Relaxed structures from a DFT study of these cases:
- bis(cyclopentadienyl)dihydridomolybdenum adsorbed on amorphous MoO3 with 4.1 OH per nm² (a model of molybdenum's native oxide)
- the reaction MoCp2H2 → MoH(C5H5)2* + H* (MoCp2H2 = bis(cyclopentadienyl)dihydridomolybdenum) on amorphous MoO3 with 4.1 OH per nm² (a model of molybdenum's native oxide)
- the reaction O-H* + MoCp2H2 → O-MoH(C5H5)2* + H2 (MoCp2H2 = bis(cyclopentadienyl)dihydridomolybdenum) on amorphous MoO3 with 4.1 OH per nm² (a model of molybdenum's native oxide)
- the reaction O-H* + MoCp2H2 → O-MoH2(C5H5)* + CpH (MoCp2H2 = bis(cyclopentadienyl)dihydridomolybdenum) on amorphous MoO3 with 4.1 OH per nm² (a model of molybdenum's native oxide)

They can include metastable forms and reference structures, such as a clean host or a free molecule. Learned potentials proposed many of the starting structures, and made any amorphous part.

A slab (C10H18Mo25O75), relaxed in r2SCAN+rVV10 with the first 43 atoms held:
128
Lattice="13 0 0 -6.5 11.2583 0 0 0 32.5" pbc="T T F"
O -2.15 4.494 6
O -0.95 9.185 7.228
O 8.567 1.091 7.396
Mo -2.117 4.834 7.626
O -1.539 6.527 7.747
O 6.435 5.624 7.984
O 9.152 5.327 8.115
O -0.499 4.086 8.322
O 10.257 3.019 8.43
O 5.812 8.746 8.506
O 2.169 2.164 8.592
O 3.189 4.625 8.637
Mo -1.074 8.255 8.609
O 0.763 7.199 8.722
Mo 8.962 1.84 8.828
O 2.924 8.847 8.979
O 7.749 3.328 9.081
Mo 7.602 5.463 9.164
O -2.623 8.65 9.317
O 4.824 2.537 9.488
Mo 2.947 3.269 9.6
O 0.022 9.267 9.84
O 9.829 0.616 9.915
O -0.38 1.605 9.936
O 7.693 7.056 9.885
Mo 1.635 8.255 9.87
Mo -0.29 3.282 9.985
O -5.095 9.765 10.029
O 7.378 1.193 10.089
Mo 6.277 8.704 10.109
O -2.503 11.09 10.23
Mo 6.331 2.698 10.397
O 1.331 3.843 10.587
O 6.424 4.612 10.554
O -1.199 6.78 10.633
O 5.244 7.024 10.683
O 5.21 9.742 10.908
Mo -3.538 9.984 10.949
O 9.081 5.018 10.977
O -1.529 3.874 11.064
O 2.178 7.141 11.236
O 3.85 4.557 11.278
O 2.118 9.838 11.312
O 3.048 2.051 11.436
Mo 9.014 0.254 11.616
O 9.061 2.446 11.688
Mo 4.914 5.757 11.886
O -2.704 8.604 11.982
O 5.968 2.442 12.055
Mo 9.671 4.027 12.275
Mo -1.517 7.232 12.254
O -4.087 10.905 12.347
O 7.142 8.283 12.367
O 10.312 0.205 12.659
O 7.522 0.504 12.844
O 0.152 7.7 12.808
O -2.178 5.76 12.902
O 0.849 2.043 12.983
Mo 2.736 1.701 13.113
O 6.123 5.128 13.106
O 3.916 6.665 13.07
Mo 1.94 7.004 13.213
O 11.103 3.097 13.465
O 4.556 0.724 13.611
O 8.605 4.372 13.616
O 1.496 5.481 13.762
O 3.327 3.081 13.869
Mo 6.275 1.16 13.984
Mo 7.074 8.374 14.101
Mo -0.537 2.227 14.219
O -1.954 8.019 14.478
O 6.559 2.846 14.633
O 2.177 8.052 14.553
O 5.64 9.227 14.651
O 11.939 0.654 14.814
O 7.182 6.714 14.843
O -4.527 9.162 14.795
O 2.13 0.775 14.886
Mo 6.761 4.732 14.913
H 2.79 9.385 15.039
H -2.27 10.764 14.962
O 6.568 0.227 15.347
O 3.246 10.242 15.315
O 0.072 3.092 15.528
O -1.847 5.174 15.487
O 5.352 4.937 15.778
O -2.506 10.416 15.847
H 8.484 6.874 15.991
Mo -2.53 8.401 16.055
O 8.03 4.639 16.214
Mo 4.809 10.441 16.212
O 10.133 2.796 16.38
Mo -4.429 11.116 16.419
Mo 10.007 4.532 16.549
O -3.671 6.906 16.492
O -6.15 10.72 16.618
H 10.577 1.479 16.904
O -1.242 8.131 17.088
H -0.379 5.654 17.16
O 10.85 0.57 17.305
O 4.847 9.141 17.272
O -3.884 9.387 17.421
H 1.319 5.948 17.511
O 2.392 0.993 17.615
H 0.667 3.27 17.84
H -4.613 8.853 17.754
C 0.379 5.552 17.929
O -2.443 4.845 18.191
C 0.52 4.139 18.465
H 9.699 2.341 18.976
H 12.161 1.425 19.316
C -0.013 6.179 19.25
H -0.387 7.189 19.342
C 10.313 2.523 19.844
C 1.013 4.226 19.8
Mo -1.235 4.403 19.916
C 11.631 2.056 20.012
H 1.534 3.449 20.338
C 0.683 5.506 20.311
H -2.223 5.802 20.466
C 9.983 3.355 20.94
H 9.041 3.856 21.09
H -1.593 5.621 21.124
C -0.876 2.566 21.256
H 0.94 5.891 21.287
H 0.078 2.338 21.701
C -1.889 3.369 21.836
H -1.848 3.839 22.805

A slab (C5H12Mo25O75), relaxed in r2SCAN+rVV10 with the first 43 atoms held:
117
Lattice="13 0 0 -6.5 11.2583 0 0 0 32.5" pbc="T T F"
O -2.15 4.494 6
O -0.95 9.185 7.228
O 8.567 1.091 7.396
Mo -2.117 4.834 7.626
O -1.539 6.527 7.747
O 6.435 5.624 7.984
O 9.152 5.327 8.115
O -0.499 4.086 8.322
O 10.257 3.019 8.43
O 5.812 8.746 8.506
O 2.169 2.164 8.592
O 3.189 4.625 8.637
Mo -1.074 8.255 8.609
O 0.763 7.199 8.722
Mo 8.962 1.84 8.828
O 2.924 8.847 8.979
O 7.749 3.328 9.081
Mo 7.602 5.463 9.164
O -2.623 8.65 9.317
O 4.824 2.537 9.488
Mo 2.947 3.269 9.6
O 0.022 9.267 9.84
O 9.829 0.616 9.915
O -0.38 1.605 9.936
O 7.693 7.056 9.885
Mo 1.635 8.255 9.87
Mo -0.29 3.282 9.985
O -5.095 9.765 10.029
O 7.378 1.193 10.089
Mo 6.277 8.704 10.109
O -2.503 11.09 10.23
Mo 6.331 2.698 10.397
O 1.331 3.843 10.587
O 6.424 4.612 10.554
O -1.199 6.78 10.633
O 5.244 7.024 10.683
O 5.21 9.742 10.908
Mo -3.538 9.984 10.949
O 9.081 5.018 10.977
O -1.529 3.874 11.064
O 2.178 7.141 11.236
O 3.85 4.557 11.278
O 2.118 9.838 11.312
O 3.05 2.053 11.446
Mo 9.022 0.253 11.62
O 9.071 2.444 11.694
Mo 4.92 5.749 11.888
O -2.705 8.602 11.989
O 5.969 2.432 12.052
Mo -1.514 7.233 12.249
Mo 9.664 4.031 12.278
O -4.086 10.9 12.348
O 7.133 8.31 12.405
O 10.321 0.199 12.664
O 7.533 0.501 12.84
O 0.144 7.706 12.821
O -2.174 5.762 12.905
O 0.861 2.051 13.008
Mo 2.762 1.714 13.131
O 6.089 5.099 13.12
O 3.914 6.676 13.072
Mo 1.969 7.047 13.21
O 11.1 3.109 13.485
O 4.543 0.746 13.634
O 8.575 4.385 13.592
O 1.499 5.55 13.824
O 3.322 3.116 13.866
Mo 6.284 1.141 13.992
Mo 7.066 8.397 14.137
Mo -0.516 2.28 14.237
O -2.016 8.023 14.491
O 2.195 8.155 14.506
O 6.588 2.802 14.639
O 5.672 9.299 14.682
O 7.079 6.731 14.838
O 11.938 0.739 14.879
O 2.144 0.8 14.914
Mo 6.768 4.71 14.93
O -4.482 9.144 14.856
H 2.868 9.519 15.006
H -2.243 10.828 15.091
O 6.569 0.171 15.334
O -2.005 5.108 15.447
O 3.288 10.355 15.354
O 0.074 3.189 15.533
O 5.372 4.861 15.823
H 8.324 6.814 16.015
Mo -2.746 8.418 15.974
O -2.502 10.462 15.96
H 0.869 5.425 16.135
O 8.077 4.596 16.214
Mo 4.836 10.539 16.299
O -3.837 6.87 16.511
Mo -4.417 11.188 16.475
Mo 9.987 4.721 16.731
O -6.154 10.798 16.655
O 10.184 3.003 16.956
H 1.76 7.836 16.965
H 10.587 1.582 17.201
C 1.081 5.716 17.155
O -1.505 7.822 17.172
O 4.843 9.181 17.291
O 10.843 0.609 17.421
O -3.954 9.432 17.463
O 2.399 1.091 17.641
C 1.551 6.987 17.599
H -4.704 8.964 17.845
O -2.19 5.449 18.191
H 0.528 3.871 18.277
C 0.902 4.884 18.301
Mo -0.595 6.644 18.331
C 1.624 6.949 19.011
H -0.347 7.943 19.346
C 1.229 5.64 19.445
H 1.954 7.752 19.648
H -0.841 6.35 19.958
H 1.209 5.294 20.465

A slab (C5H12Mo25O75), relaxed in r2SCAN+rVV10 with the first 43 atoms held:
117
Lattice="13 0 0 -6.5 11.2583 0 0 0 32.5" pbc="T T F"
O -2.15 4.494 6
O -0.95 9.185 7.228
O 8.567 1.091 7.396
Mo -2.117 4.834 7.626
O -1.539 6.527 7.747
O 6.435 5.624 7.984
O 9.152 5.327 8.115
O -0.499 4.086 8.322
O 10.257 3.019 8.43
O 5.812 8.746 8.506
O 2.169 2.164 8.592
O 3.189 4.625 8.637
Mo -1.074 8.255 8.609
O 0.763 7.199 8.722
Mo 8.962 1.84 8.828
O 2.924 8.847 8.979
O 7.749 3.328 9.081
Mo 7.602 5.463 9.164
O -2.623 8.65 9.317
O 4.824 2.537 9.488
Mo 2.947 3.269 9.6
O 0.022 9.267 9.84
O 9.829 0.616 9.915
O -0.38 1.605 9.936
O 7.693 7.056 9.885
Mo 1.635 8.255 9.87
Mo -0.29 3.282 9.985
O -5.095 9.765 10.029
O 7.378 1.193 10.089
Mo 6.277 8.704 10.109
O -2.503 11.09 10.23
Mo 6.331 2.698 10.397
O 1.331 3.843 10.587
O 6.424 4.612 10.554
O -1.199 6.78 10.633
O 5.244 7.024 10.683
O 5.21 9.742 10.908
Mo -3.538 9.984 10.949
O 9.081 5.018 10.977
O -1.529 3.874 11.064
O 2.178 7.141 11.236
O 3.85 4.557 11.278
O 2.118 9.838 11.312
O 3.048 2.053 11.452
Mo 9.019 0.253 11.623
O 9.074 2.452 11.698
Mo 4.917 5.752 11.89
O -2.702 8.604 12.004
O 5.967 2.429 12.051
Mo -1.503 7.24 12.246
Mo 9.669 4.036 12.279
O 7.154 8.274 12.414
O -4.087 10.891 12.351
O 10.323 0.205 12.663
O 7.541 0.506 12.836
O 0.154 7.722 12.805
O -2.168 5.779 12.92
O 0.83 1.997 12.982
Mo 2.759 1.727 13.135
O 6.083 5.12 13.106
O 3.904 6.683 13.084
Mo 1.976 7.047 13.209
O 11.1 3.109 13.492
O 8.584 4.399 13.597
O 4.508 0.81 13.677
O 1.473 5.553 13.805
O 3.231 3.166 13.859
Mo 6.295 1.144 14.007
Mo 7.077 8.387 14.139
Mo -0.522 2.252 14.223
O -1.926 8.101 14.525
O 2.171 8.148 14.522
O 6.668 2.753 14.659
O 5.692 9.318 14.656
O 11.899 0.739 14.919
O 2.085 0.829 14.928
Mo 6.785 4.74 14.921
O 7.077 6.75 14.892
O -4.444 9.11 14.868
H 2.835 9.494 14.995
H -2.279 10.968 15.11
O 6.547 0.113 15.314
O 3.278 10.325 15.338
O 0.104 3.177 15.491
O -1.982 5.14 15.484
O 5.413 4.786 15.855
Mo -2.756 8.533 15.937
H 0.695 5.368 16
O -2.537 10.572 15.971
H 8.378 6.873 16.104
O 8.195 4.604 16.27
Mo 4.823 10.495 16.283
Mo 2.043 0.001 16.509
O -3.757 6.977 16.544
Mo 9.992 4.673 16.737
O -6.175 10.789 16.674
H 1.69 7.71 16.873
O 10.364 3.008 17.012
C 0.925 5.624 17.026
O 4.839 9.109 17.234
H 10.654 1.491 17.258
O -1.502 7.945 17.257
O 10.824 0.518 17.474
C 1.458 6.856 17.494
O -3.943 9.529 17.496
O 2.304 1.196 17.656
H -4.683 9.047 17.88
H 0.301 3.779 18.097
C 0.718 4.774 18.149
O -2.269 5.477 18.292
Mo -0.725 6.622 18.258
C 1.535 6.787 18.904
C 1.08 5.484 19.311
H -0.383 7.805 19.372
H 1.914 7.557 19.556
H -0.92 6.366 19.894
H 1.056 5.114 20.322
